Calculated properties

At the PBEsol level, V_La (q = 0) in tetragonal La2Pt2Au (P4/mbm) (30-atom host supercell) shows an electronic DOS in a window of about ±0.4 eV centered on the Fermi energy of 0.506 states/eV per atom.

According to HSE06, In_Se in plumboselite (Pb3SeO5) (sublattice concentration 1/4) (remark: doubtful: it includes the strain energy of another functional's geometry) has a ΔE_sub of 0.96 eV.

At the revTPSS level, V_Mn (q = 0) in monoclinic sodium permanganate (P21/c) (relative to the pure elements, supercell of 24 atoms) (remark: doubtful: it includes the strain energy of another functional's geometry) shows a defect formation enthalpy ΔH_f of 5.74 eV.

At the HISS level, the tetragonal Fe7Si (100) surface (I4/mmm) (9.8 Å thin film) (remark: doubtful: the cells may be in different spin or electronic states, so their differences needn't come from the stated change) shows a workfunction of 4.54 eV.

According to HSE06, tetragonal Hf2NbC3 (I4/mmm) has an electronic DOS in a window of about ±0.4 eV centered on the Fermi energy of 0.181 states/eV per atom.

At the HISS level, a (001) film of Ti5O2 (about 8 Å thick) shows a workfunction of 2.94 eV.

At the PET-OMat-S (machine-learned potential) level, Fe2Ni3Al3 (Amm2) shows a V/N of 11.8 Å³/atom.

According to BEEF-vdW, Pd_Au in rhombohedral La6Ir2CoAu (R3) (sublattice concentration 1/4) has a ΔE_sub of -0.11 eV.

At the HSE03 level, Zr_Ti in tetragonal Ti2NbSi2 (P4/mbm) (sublattice concentration 1/12) shows an electronic DOS in a window of about ±0.4 eV centered on the Fermi energy of 0.415 states/eV per atom.

At the PBEsol level, Sn_In in tetragonal Sr2Pt4Zn3In (P-4m2) (sublattice concentration 1/4) shows a ΔE_sub of -0.23 eV.

At the r2SCAN level, Sc10HfZrAg8 (I4/mmm) shows a formation energy from the elements of -0.22 eV atom⁻¹.

At the LDA level, the monoclinic MgZnSi2O6 (110) surface (C2/c) (12.9 Å thin film) shows an IP of 7.07 eV.

According to HSE06, the tetragonal ordered In0.2Al0.8P (100) surface (I-4) (8.8 Å thin film) has a calculated minimum direct band gap of 1.131 eV.

According to HSE06, N_O (next to 3 Lu) in hexagonal Y2LuScO6 (P-6m2) (sublattice concentration 1/18) has a calculated HOMO-LUMO gap of 2.634 eV, a total magnetization of the cell of 1 μ_B and a highest spin magnetic moment among all atomic sites of 0.678 μ_B.

According to r²SCAN+D3(BJ)-ATM, cubic SrPd4In (F-43m) has a formation energy from the elements of -0.53 eV atom⁻¹.

At the N12 level, trigonal HfTiInN (P-3m1) shows an electronic DOS in a window of about ±0.4 eV centered on the Fermi energy of 0.452 states/eV per atom.